{"formula": "ZrTiN2O", "sg": "C2/m", "xc": "optB88-vdW", "remark": "doubtful: it includes the strain energy of another functional's geometry", "energy of mixing from Ti2N2O and Zr2N2O in the C2/m structure [meV/atom]": -44.45}